Calculated properties

bare W(110) surface, C atom (in C2H6N; bonded to 3 H and N; one of 4 alike) of reacted Sn(NMe2)4 (split into C4H12N2Sn (on W) and 2 × C2H6N (on W)), surface coverage 0.88 nm⁻²
functional: RPBE ΔSCF on r²SCAN+rVV10 geometries
remark: its lab check passed, but had no case like this; other products may be lower
carbon 1s electron binding energy below the Fermi level after calibration against a single experimental peak: 285.36 eV

Ru(0001), with a quarter layer of O in hcp hollows (2×2), C atom (in C2H5; bonded to 3 H and C) of reacted GaEt3 (split into C4H10Ga (on Ru) and C2H5 (on Ru)), coverage 0.99 per nm²
functional: RPBE ΔSCF on r²SCAN+rVV10 geometries
remark: its lab check passed, but had no case like this; other products may be lower
carbon 1s electron binding energy below the Fermi level after calibration against a single experimental peak: 283.80 eV

silylated SiO₂ (α-cristobalite, (101) face) with 2.4 –OSi(CH₃)₃ and 2.4 residual OH per nm², surface C atom (bonded to 3 H, and to C of the adsorbate; 1.8 Å above the adsorbate-free surface's top heavy atom) beside reacted 3-hexyne (turned into C7H13 (with CH3 from the slab, on Si)), surface coverage 0.61 nm⁻²
functional: r²SCAN ΔSCF on r²SCAN+rVV10 geometries
remark: its lab check passed, but had no case like this; one of several forms of this termination; other products may be lower
C 1s XPS binding energy referred to the vacuum level of the surface before adsorption and calibrated to a single measured peak: 289.58 eV

bare RuAl (110) substrate, C atom (in CH3; bonded to 3 H, and to 2 Ru and Al of the surface) of reacted SiMe3(OMe) (split into C3H9OSi (on Al and Ru) and CH3 (on Al and Ru)), surface coverage 1.00 nm⁻²
functional: RPBE ΔSCF on r²SCAN+rVV10 geometries
remark: its lab check passed, but had no case like this; other products may be lower
carbon 1s electron binding energy below the Fermi level after calibration against a single experimental peak: 284.22 eV

fluorinated (1̄11) facet of m-HfO₂ (θ_F = 18.3 nm⁻²), C atom (bonded to 3 H and N; one of 8 alike) of intact adsorbed Hf(NMe2)4, surface coverage 0.76 nm⁻²
functional: PBEsol ΔSCF on r²SCAN+rVV10 geometries
remark: its lab check passed, but had no case like this; the surface is metastable, as it has a lower form; a bond of the surface opens
C 1s XPS binding energy referred to the vacuum level of the surface before adsorption and calibrated to a single measured peak: 292.18 eV

bare Mo(110), C atom (in C5H5; bonded to H and 2 C, and to Mo of the surface) of the adsorbed product of the step RuCp2 → Ru(C5H5)* + C5H5*, coverage 0.89 per nm²
functional: r²SCAN ΔSCF on r²SCAN+rVV10 geometries
remark: its lab check passed, but had no case like this; the product may have lower forms
carbon 1s electron binding energy below the Fermi level after calibration against a single experimental peak: 284.05 eV

clean a-InGaZnO₄ slab, C atom (bonded to 3 H and N; C-N 1.47 Å) of intact adsorbed Sn(NMe2)4, surface coverage 0.86 nm⁻²
functional: PBEsol ΔSCF on r²SCAN+rVV10 geometries
remark: its lab check passed, but had no case like this; one small patch, and a learned potential made the glass
C 1s XPS binding energy referred to the vacuum level of the surface before adsorption and calibrated to a single measured peak: 291.53 eV

bare CoSi₂(111) slab whose topmost trilayer is Si–Co–Si, C atom (bonded to 3 H and C) of intact adsorbed EtOH, surface coverage 0.91 nm⁻²
functional: r²SCAN ΔSCF on r²SCAN+rVV10 geometries
remark: its lab check passed, but had no case like this; the hole is probably overscreened in this small cell
carbon 1s electron binding energy below the Fermi level after calibration against a single experimental peak: 285.55 eV